Computed values

compound & symmetry & system & method & result \\
\hline
NaBaAlH6 & F-43m & - & r2SCAN & m_h* (harmonic average over directions) 0.783 m0 \\
MgNb2O6 (magnesium metaniobate) & No. 12 & - & r2SCAN & transverse sound velocity v_t of the polycrystalline aggregate 3.323 km/s; Debye temperature Θ_D from the average sound velocity 478.1 K \\
BeZn3STe3 & No. 160 & - & PBEsol & frequency of the lowest Γ-point optical mode (negative values denote imaginary frequencies) 60.22 cm-1; average high-frequency dielectric constant 8.099; polarization-averaged long-wavelength refractive index 2.846 \\
Mg5SSe4 & No. 71 & under uniaxial strain of +1.2% in the [010] direction & r2SCAN & atomic volume 19.9 A^3/atom \\